Within RPBE-D3//r2SCAN+rVV10, H adatom on Cl-terminated Ge(111) (one Cl per top-layer Ge atom) (adsorbate density 0.80 nm^-2) (remark: not checked against measurements; distant slab atoms move, so it may depend on the cell's size; at best metastable, as a reacted form is lower in r2SCAN+rVV10) is found to have an E_ads (negative for stable adsorption) of -0.58 eV and a ΔE_ads relative to ½ H₂(g) of 1.71 eV.
A N_{O} center in MgO (charge state +1, total spin 1, approximate point group D3d) was studied in HSE06, where its summed spin population Σρ(Mg) equals 0.06 electrons, its summed spin population Σρ(N) equals 1.52 electrons and its summed spin population Σρ(O) equals 0.42 electrons.